DFT results

compound	system	functional	remark	quadrupole coupling C_Q of ¹⁷O [MHz]
non-crystalline InGaZnO4 formed by cooling at 3 kelvin per picosecond	O atom (bonded to 2 In and 1 Ga; 3.02 Å from the defect) at an O vacancy holding one H (charge +1; as H on metal; the missing O was bonded to 1 Ga and 3 Zn; nearest metals Ga at 1.8 Å, Zn at 1.9 Å, Zn at 2.9 Å, Zn at 3.1 Å and Ga at 3.3 Å)	LAK on r²SCAN geometries	such values missed their lab check; a learned potential made the glass; includes a lasting rearrangement of the glass	4.04